Formula  Symmetry  System  Theory  Remark  Result
ZrSi2  Cmcm  interstitial H next to a vacancy of Zr  r2SCAN + defect scattering theory  not checked against measurements  Tr(Δρ_0)/(3c) (c → 0) 36.7 μΩ cm per at.%; a-axis residual resistivity per atomic percent in the dilute limit 26.0 μΩ cm per at.%; dilute-limit defect resistivity per at.% for current along b 60.5 μΩ cm per at.%; residual resistivity increase per at.% of defects along [001], dilute limit 23.5 μΩ cm per at.%
CoSi₂  Fm3̄m, cubic  one added atom of rhodium, Co-site kick-out, with the displaced Co kept in the cell  LAK + defect scattering theory  not checked against measurements; less reliable, as a host atom has left its site  dilute-limit defect resistivity per at.% 9.62 μΩ cm per at.%
AlLi  Fd3̄m, cubic  rearranged defect that replaces one Al with N  PBEsol + defect scattering theory  not checked against measurements  dilute-limit defect resistivity per at.% 138 μΩ cm per at.%
Ta2Si  I4/mcm  interstitial O next to a vacancy of Ta  RPBE + defect scattering theory  not checked against measurements; spin-orbit coupling would change it  Tr(Δρ_0)/(3c) (c → 0) 69.1 μΩ cm per at.%
Al₂Pt  Fm3̄m, cubic  N interstitial defect neighboring an Al vacancy defect  PBEsol + defect scattering theory  not checked against measurements; only metastable, as the same atoms are lower as a pair  dilute-limit defect resistivity per at.% 16.9 μΩ cm per at.%